First-principles data

We ran LAK on r²SCAN geometries on the F-43m CdTe host with bromine incorporated at 6.25% of the tellurium lattice positions (9.0×10²⁰ cm⁻³) (periodic array of neutral dopants, at the undoped r2SCAN+rVV10 lattice, no spin-orbit coupling) (remark: the same calculation in HSE06 missed its lab check; the sampled k-points may miss some valleys) and found that its rise of the absorption edge (undoped host with as many electrons in jellium) is 1.199 eV, its optical effective mass (undoped host with as many electrons in jellium) is 0.363 m_e and its unscreened plasma energy (undoped host with as many electrons in jellium) is 1.85 eV. When ZnTe (F-43m) with I on 6.25% of the Te sites (1.1×10²¹ cm⁻³) (periodic array of neutral dopants, at the undoped r2SCAN+rVV10 lattice, no spin-orbit coupling) is calculated with LAK on r²SCAN geometries (remark: the same calculation in HSE06 missed its lab check; the sampled k-points may miss some valleys), the rise of the absorption edge (undoped host with as many electrons in jellium) is 0.624 eV, the optical effective mass (undoped host with as many electrons in jellium) is 0.290 m_e and the unscreened plasma energy (undoped host with as many electrons in jellium) is 2.30 eV. We ran TASK on r²SCAN geometries on InP (F-43m) with Ca on 3.12% of the In sites (6.1×10²⁰ cm⁻³) (periodic array of neutral dopants, at the undoped r2SCAN+rVV10 lattice, no spin-orbit coupling) (remark: the same calculation in HSE06 missed its lab check) and found that its rise of the absorption edge is 0.346 eV, its optical effective mass of the holes is 0.604 m_e and its unscreened plasma energy is 1.18 eV. We ran TASK on r²SCAN geometries on MgZnO2 (Pmc21) with Ce on 6.25% of the Zn sites (1.3×10²¹ cm⁻³) (ordered alloy, periodic array of neutral dopants, at the undoped r2SCAN lattice, no spin-orbit coupling) (remark: the same calculation in HSE06 missed its lab check) and found that its rise of the absorption edge (undoped host with as many electrons in rigid bands) is 1.032 eV, its optical effective mass (undoped host with as many electrons in rigid bands) is 0.515 m_e and its unscreened plasma energy (undoped host with as many electrons in rigid bands) is 1.88 eV. When the Ia-3 phase of In2O3 with hafnium incorporated at 1.56% of its indium sites (4.8×10²⁰ dopants per cm³) (periodic array of neutral dopants, site beside 6 O, at the undoped r2SCAN lattice, site symmetry 2, no spin-orbit coupling) is calculated with LAK on r²SCAN geometries (remark: the same calculation in HSE06 missed its lab check; another form is close in energy, and other methods may prefer it), the rise of the absorption edge (undoped host with as many electrons in rigid bands) is 0.821 eV, the optical effective mass (undoped host with as many electrons in rigid bands) is 0.335 m_e and the unscreened plasma energy (undoped host with as many electrons in rigid bands) is 1.40 eV. When crystalline germanium (Fd-3m) doped to 1.4×10²¹ cm⁻³ with substitutional vanadium (3.12 atomic percent) (periodic array of neutral dopants, at the undoped r2SCAN lattice, no spin-orbit coupling, conduction band edge taken at L) is calculated with TASK on r²SCAN geometries (remark: the same calculation in HSE06 missed its lab check), the rise of the absorption edge (undoped host with as many holes in jellium) is 0.968 eV, the optical effective mass (undoped host with as many holes in jellium) is 0.299 m_e and the unscreened plasma energy (undoped host with as many holes in jellium) is 2.51 eV. When InN (P63mc) with Se on 2.78% of the N sites (8.9×10²⁰ cm⁻³) (periodic array of neutral dopants, at the undoped r2SCAN lattice, no spin-orbit coupling) is calculated with HSE06 on r²SCAN geometries (remark: this method missed its lab check), the rise of the absorption edge (undoped host with as many electrons in rigid bands) is 1.732 eV, the optical effective mass (undoped host with as many electrons in rigid bands) is 0.383 m_e and the unscreened plasma energy (undoped host with as many electrons in rigid bands) is 1.79 eV. We ran LAK on r²SCAN geometries on the P6₃mc phase of InN with 2.78% of its nitrogen atoms replaced by oxygen (8.9×10²⁰ cm⁻³) (periodic array of neutral dopants, at the undoped r2SCAN lattice, no spin-orbit coupling) (remark: the same calculation in HSE06 missed its lab check) and found that its rise of the absorption edge (undoped host with as many electrons in rigid bands) is 1.673 eV, its optical effective mass (undoped host with as many electrons in rigid bands) is 0.413 m_e and its unscreened plasma energy (undoped host with as many electrons in rigid bands) is 1.72 eV.